Simulation summary

formula, space group, system, method, remark, quadrupole coupling eQVzz/h of ⁶⁹Ga [MHz], net spin on the atom (in its Voronoi cell) [electrons]
β-Ga2O3, C2/m, "Ti on Ga's site next to a vacancy of Ga, charge +1, spin 1/2, on the Ga site with 4 O at a mean 1.84 Å and the Ga site with 4 O at a mean 1.84 Å, about C2 symmetry, nucleus: Ga with 6 O at 1.92 to 2.10 Å, 1.99 Å from the atom with the most spin, mean of 4 alike", DD-PBE0 on HSE06 geometries, the ground state is unsure; may be spin-contaminated, 12.2, -0.006
hexagonal gallium nitride, -, "Be_{Ga}–Fe_{Ga} complex, charge -1, spin 5/2, about C1 symmetry, nucleus: Ga with 4 N at 1.94 to 1.96 Å, 3.24 Å from the atom with the most spin", PBEsol on HSE06 geometries, -, 2.08, 0.013